Calculated properties

transition-state theory on r2SCAN+rVV10 gives the reaction Si-O + H2 → Si-H + H-O of one molecule with one Si-O bond in glassy Hf2Si2O5N2 (one 1.61 Å Si–O bond chosen for a low transition state, attacked Si bonded to 3 O and 1 N, leaving O bonded to 1 Si and 1 Hf at 97° to the bond) (remark: not checked against measurements; a learned potential made the glass; other bonds change too; the search is unsure in glasses with a metal; includes the molecule's move from another atom, where it may react more easily; the attacked bond doesn't fully break; a higher saddle may lie on the way; no tunnelling or back reaction) a common logarithm of the rate constant in s⁻¹ at T = 400 °C, given a molecule neighboring the bond of 7.8 and a common logarithm of the rate constant in s⁻¹ at T = 900 °C, given a molecule neighboring the bond of 10.2.

HSE06//r2SCAN+rVV10 gives fluorinated monoclinic ZrO2(001), with 7.5 bridging F per nm², after replacing 0.9 O per nm² by 2 F each (simulation cell with a 1.07 nm² cross-section parallel to the surface) (remark: a rebuilt layer, which a real surface needn't reach) a ΔE_vac vs. the unmodified surface (referenced to the potential deep in the slab) of 0.31 eV.

rev-vdW-DF2 predicts that the band of the skeletal bend at C bonded to three C and Ru (the 2nd highest in wavenumber of 4 such; one mode per cell) at the reacting site after the step Ru(EtCp)2 → C14H17Ru* + H* (Ru(EtCp)2 dissociates at a C-H bond of an ethyl's CH3) on Ir(111) surface with a (2×2) overlayer of O in fcc hollows at 0.25 ML coverage (cell covering 1.0 square nanometres) (remark: such values missed their lab check in r2SCAN+rVV10; the product may have lower forms) has a harmonic frequency of 638 cm^-1.

r2SCAN molecular dynamics predicts that the recoil ejection of MoCl3 from the surface of 1L MoS2 + 2.9 Cl nm⁻² (single trajectory, 1.534 eV kick to the whole MoCl3 group along the outward normal (2 Mo-S surface bonds, Mo 2.06 Å below the topmost atom), 1.40 nm² cell at 0 K, fragment taken as the kicked atoms with the ligands they carried, less any lost on the way) has a spin moment integrated in the departing fragment's atomic spheres at 45.73 fs of 1.80 μ_B, a spin moment integrated in the departing fragment's atomic spheres at 117.92 fs of 1.65 μ_B and a spin moment integrated in the departing fragment's atomic spheres at 245.32 fs of 0.97 μ_B.

r²SCAN predicts that Al3Sc (Pm-3m, no. 221) (L1₂, equal biaxial tensile strain within (110), zero stress normal to the plane) has an Al–Al bond length (most elongated bond, biaxial strain ε = 0%) of 2.887 Å, an Al–Al bond length (most elongated bond, biaxial strain ε = 0.8%) of 2.910 Å, an Al–Al bond length (most elongated bond, biaxial strain ε = 2%) of 2.945 Å, an Al–Al bond length (most elongated bond, biaxial strain ε = 4%) of 3.002 Å, an Al–Al bond length (most elongated bond, biaxial strain ε = 6%) of 3.060 Å and an Al–Al bond length (most elongated bond, biaxial strain ε = 8%) of 3.118 Å.

HSE06-D3(BJ)//r2SCAN+rVV10 predicts that the reaction O-H* + SiH3(NiPr2) → O-SiH3* + HNiPr2 (first ligand exchange) on 4H-SiC(0001), with one OH on each top Si atom (0.98 nm² cell) (remark: r2SCAN+rVV10 missed its lab check on barriers; a higher saddle may lie on the way; a lower path may exist; on the hexagonally stacked one of this polytype's two terraces; the by-product is still bonded) has an energy barrier of the reverse surface reaction, from adsorbed products of 0.50 eV.

PW6B95-D3(BJ)//ωB97X-D3(BJ) predicts that the reactant complex of the gas-phase protolysis Hf(CH3O)4 + CH3CH2OH → Hf(CH3CH2O)(CH3O)3 + CH3OH (singlet) (remark: not checked against measurements) has a ΔH_298 with respect to the isolated reactants of -49.6 kJ mol⁻¹.

ωB97M-V//ωB97X-D3(BJ) gives the reactant complex of the gas-phase ligand exchange NbHCl4 + AlH3 → NbH2Cl3 + AlH2Cl (singlet) (remark: not checked against measurements) a ΔH_298 with respect to the isolated reactants of -98.0 kJ mol⁻¹.

HSE06-D3(BJ)//r2SCAN+rVV10 with a ωB97M-V cluster correction gives the etch step (*N)2(*NH)SiF + HF(g) → (*N)2SiF2···*NH2 (HF adding across the Si-N back bond (to *NH), with a neighbouring group of the surface as the proton's relay) on β-Si3N4(0001) with 6.0 OH and 6.0 NH per nm² (1.50 nm² cell) (remark: r2SCAN+rVV10 missed its lab check on barriers; the surface is metastable, as it has a lower form) an intrinsic activation barrier (referenced to the adsorbed reactants) of 1.37 eV.

r2SCAN+rVV10 predicts that the ligand transfer F* + SiH2Cl2 → Cl* + SiH2FCl, which hands Cl to a top Ga atom (originally bonded to 3 F and 2 O) on (010) surface of fluorinated β-Ga2O3, 11.6 F atoms/nm² (simulation cell with a 1.37 nm² cross-section parallel to the surface) (remark: the surface is metastable, as it has a lower form) has a zero-point energy contribution to the activation energy from the adsorbed state of -0.01 eV, a zero-point correction to the apparent activation barrier, measured from the separated reactants of 0.04 eV and a ZPE contribution to the adsorption energy of the unreacted adsorbed state of 0.05 eV.

r²SCAN predicts that Au_Al in AlN (charge -2, atom: N with 3 Al at 1.82 Å and 1 Au at 2.21 Å, 2.2 Å from the defect) has a net Bader charge on N in the ground state of -2.16 e and a Δq_Bader(N) relative to the pristine bulk of 0.24 e.

LAK ΔSCF on r2SCAN geometries gives an O atom (neighbours Zn at 2.07 Å (which has 3 O), Zn at 2.07 Å (4 O), Zn at 2.11 Å (5 O), Zn at 2.13 Å (5 O), Zn at 2.32 Å (5 O); 2.67 Å from the defect) at an O vacancy (charge 0; the missing O was bonded to 4 Zn; nearest metals Zn at 1.4 Å, Zn at 1.6 Å, Zn at 1.7 Å, Zn at 2.3 Å and Zn at 3.1 Å) in a-InZnO (In:Zn = 1:2) (remark: not checked against measurements; a learned potential made the glass) an O 1s XPS binding energy shift vs. the mean over O atoms in the defect-free film of -0.21 eV.